Within r2SCAN, K2TbIO6 [Fm-3m, #225] is found to have a number of electrons in occupied 2p states per O atom of 5.0 and an oxygen 2p band centre (filled states only, valence band top at zero) of -2.09 eV. Y2PtCu [P21/m] was studied in r2SCAN, where its number of electrons in occupied 4d states per Y atom equals 2.1, its occupied Y 4d band centre relative to EF equals -2.32 eV, its number of electrons in occupied 5d states per Pt atom equals 9.0, its occupied Pt 5d band centre relative to EF equals -3.68 eV, its number of electrons in occupied 3d states per Cu atom equals 9.7 and its occupied Cu 3d band centre relative to EF equals -3.21 eV. YMg3Pt [P21/m, #11] was studied in r2SCAN, where its number of electrons in occupied 4d states per Y atom equals 2.4, its occupied Y 4d band centre relative to EF equals -2.22 eV, its number of electrons in occupied 5d states per Pt atom equals 9.2 and its occupied Pt 5d band centre relative to EF equals -3.57 eV. Within r2SCAN+rVV10, Ca3BiP [Pm-3m, #221] is found to have a number of electrons in occupied 6s states per Bi atom of 1.9, a bismuth 6s band centre (filled states only, valence band top at zero) of -9.96 eV, a number of electrons in occupied 6p states per Bi atom of 4.8, a bismuth 6p band centre (filled states only, valence band top at zero) of -1.41 eV, a number of electrons in occupied 3p states per P atom of 5.0 and a phosphorus 3p band centre (filled states only, valence band top at zero) of -2.42 eV. Within r2SCAN+rVV10, Rb2KInSb2 [Ibam, #72] is found to have a number of electrons in occupied 4p states per Rb atom of 6.0, a rubidium 4p band centre (filled states only, valence band top at zero) of -12.04 eV, a number of electrons in occupied 3p states per K atom of 6.0, a potassium 3p band centre (filled states only, valence band top at zero) of -14.53 eV, a number of electrons in occupied 5s states per In atom of 1.2 and an indium 5s band centre (filled states only, valence band top at zero) of -5.19 eV. BiCrO3 [R3c, #161] was studied in r2SCAN+U, where its number of electrons in occupied 2p states per O atom equals 5.0 and its oxygen 2p band centre (filled states only, valence band top at zero) equals -3.38 eV. Within r2SCAN, Zr6PtAs2 [P-62m, #189] is found to have a number of electrons in occupied 4p states per As atom of 3.8 and an occupied As 4p band centre relative to EF of -3.81 eV. Within r2SCAN, PdH [Fm-3m, #225] is found to have a number of electrons in occupied 4d states per Pd atom of 9.4, an occupied Pd 4d band centre relative to EF of -2.80 eV, a number of electrons in occupied 1s states per H atom of 1.1 and an occupied H 1s band centre relative to EF of -7.23 eV. RbNpI2Br6 [P-1, #2] was studied in r2SCAN+rVV10, where its number of electrons in occupied 4p states per Rb atom equals 6.0, its rubidium 4p band centre (filled states only, valence band top at zero) equals -10.00 eV, its number of electrons in occupied 6d states per Np atom equals 2.4, its number of electrons in occupied 5f states per Np atom equals 3.8, its neptunium 5f band centre (filled states only, valence band top at zero) equals -1.27 eV and its number of electrons in occupied 5p states per I atom equals 5.0. AmScSb [P4/nmm, #129] was studied in r2SCAN+rVV10, where its number of electrons in occupied 6d states per Am atom equals 2.0, its number of electrons in occupied 5f states per Am atom equals 6.8, its occupied Am 5f band centre relative to EF equals -0.73 eV, its number of electrons in occupied 3d states per Sc atom equals 1.9, its occupied Sc 3d band centre relative to EF equals -1.82 eV and its number of electrons in occupied 5s states per Sb atom equals 1.4. Within r2SCAN, LaPt2Sn2 [P21/m, #11] is found to have a number of electrons in occupied 5d states per La atom of 2.1, an occupied La 5d band centre relative to EF of -2.54 eV, a number of electrons in occupied 4f states per La atom of 0.2, an occupied La 4f band centre relative to EF of -1.91 eV, a number of electrons in occupied 5d states per Pt atom of 9.0 and an occupied Pt 5d band centre relative to EF of -3.60 eV. Within r2SCAN, Hf6FeSb2 [P-62m, #189] is found to have a number of electrons in occupied 5p states per Sb atom of 3.6 and an occupied Sb 5p band centre relative to EF of -3.94 eV. Ti2SbTe2 [R-3m, #166] was studied in r2SCAN+rVV10, where its number of electrons in occupied 5s states per Te atom equals 1.8, its occupied Te 5s band centre relative to EF equals -11.31 eV, its number of electrons in occupied 5p states per Te atom equals 4.3 and its occupied Te 5p band centre relative to EF equals -2.90 eV. BaSrCu2As2 [P-3m1, #164] was studied in r2SCAN, where its number of electrons in occupied 4p states per As atom equals 4.7 and its occupied As 4p band centre relative to EF equals -2.94 eV. Within r2SCAN, CaNiGeSi [Cmcm, #63] is found to have a number of electrons in occupied 3p states per Si atom of 3.2 and an occupied Si 3p band centre relative to EF of -3.60 eV. Within r2SCAN+rVV10, C42H30N2O2 [P-1, #2] is found to have a number of electrons in occupied 2p states per N atom of 3.2 and a nitrogen 2p band centre (filled states only, valence band top at zero) of -4.59 eV. Within r2SCAN+rVV10, C5H6AuCl2N11 [P-1, #2] is found to have a number of electrons in occupied 5d states per Au atom of 9.0, a gold 5d band centre (filled states only, valence band top at zero) of -4.28 eV, a number of electrons in occupied 2p states per C atom of 2.7, a carbon 2p band centre (filled states only, valence band top at zero) of -5.65 eV, a number of electrons in occupied 2p states per N atom of 3.1 and a nitrogen 2p band centre (filled states only, valence band top at zero) of -4.84 eV. LaMg9Ga3 [C2/m] was studied in r2SCAN, where its number of electrons in occupied 5d states per La atom equals 3.0, its occupied La 5d band centre relative to EF equals -1.57 eV, its number of electrons in occupied 4f states per La atom equals 0.1, its occupied La 4f band centre relative to EF equals -1.00 eV, its number of electrons in occupied 4s states per Ga atom equals 1.5 and its occupied Ga 4s band centre relative to EF equals -6.36 eV. Ba6Bi2SbN [P21/c, #14] was studied in r2SCAN+rVV10, where its number of electrons in occupied 5s states per Sb atom equals 1.8, its antimony 5s band centre (filled states only, valence band top at zero) equals -7.56 eV, its number of electrons in occupied 5p states per Sb atom equals 4.8, its antimony 5p band centre (filled states only, valence band top at zero) equals -0.70 eV, its number of electrons in occupied 2p states per N atom equals 4.8 and its nitrogen 2p band centre (filled states only, valence band top at zero) equals -0.98 eV. LaCu2Sn2 [P4/nmm, #129] was studied in r2SCAN, where its number of electrons in occupied 5s states per Sn atom equals 1.4, its occupied Sn 5s band centre relative to EF equals -7.59 eV, its number of electrons in occupied 5p states per Sn atom equals 3.0 and its occupied Sn 5p band centre relative to EF equals -2.85 eV. Within r2SCAN+rVV10, PdAuBi6 [R-3, #148] is found to have a number of electrons in occupied 6p states per Bi atom of 3.1 and an occupied Bi 6p band centre relative to EF of -2.87 eV. C22H36N6NiO2S4 [P-1, #2] was studied in r2SCAN+rVV10, where its number of electrons in occupied 2p states per N atom equals 3.1, its nitrogen 2p band centre (filled states only, valence band top at zero) equals -5.97 eV, its number of electrons in occupied 1s states per H atom equals 0.6, its hydrogen 1s band centre (filled states only, valence band top at zero) equals -6.32 eV, its number of electrons in occupied 3d states per Ni atom equals 8.7 and its nickel 3d band centre (filled states only, valence band top at zero) equals -1.54 eV. Within r2SCAN, YPt2Zn [Pnma, #62] is found to have a number of electrons in occupied 4d states per Y atom of 2.1, an occupied Y 4d band centre relative to EF of -2.98 eV, a number of electrons in occupied 5d states per Pt atom of 9.2, an occupied Pt 5d band centre relative to EF of -3.15 eV, a number of electrons in occupied 3d states per Zn atom of 9.9 and an occupied Zn 3d band centre relative to EF of -7.39 eV. TiV2Al3 [Cmmm, #65] was studied in r2SCAN, where its number of electrons in occupied 3d states per Ti atom equals 3.0, its occupied Ti 3d band centre relative to EF equals -1.67 eV, its number of electrons in occupied 3d states per V atom equals 3.9, its occupied V 3d band centre relative to EF equals -1.78 eV, its number of electrons in occupied 3p states per Al atom equals 2.4 and its occupied Al 3p band centre relative to EF equals -3.43 eV.